Calculated properties

According to DFT (PBE), ordered Zr0.8Ti0.2N [R-3m] has a computed band gap of 0.00 eV.